Simulation summary

Q: What does r²SCAN give for the (210) Be₂Mo₂Ta surface (space group P4/mbm)?
A: The specific surface energy is 3.24 J/m².

Q: What does r2SCAN+rVV10 give for the (031) Tl₂P₂S₆ surface (space group Immm)?
A: The specific surface energy is 0.27 J/m².

Q: What does r2SCAN+rVV10 give for the (20-1) surface of Nb2PtTe6 (space group C2/m)?
A: The specific surface energy is 0.20 J/m².

Q: What does r2SCAN+rVV10 give for the (011) CuYBaTe₃ surface (space group Cmcm)?
A: The specific surface energy is 0.51 J/m².

Q: What does r²SCAN give for the (001) Co₅Ti₃ surface (space group Cmmm)?
A: The specific surface energy is 2.35 J/m².

Task: estimate the r2SCAN+rVV10 result for the (001) surface of La2Te (space group Pnma) (remark: perhaps lowered by a distortion).
Answer: specific surface energy 0.80 J/m²

Task: estimate the r²SCAN result for the (041) Zn₃MgSr₃ surface (space group Cmcm).
Answer: specific surface energy 0.58 J/m²

Q: What does r²SCAN give for the (312) surface of Hf2Pd (space group I4/mcm)?
A: The specific surface energy is 1.91 J/m².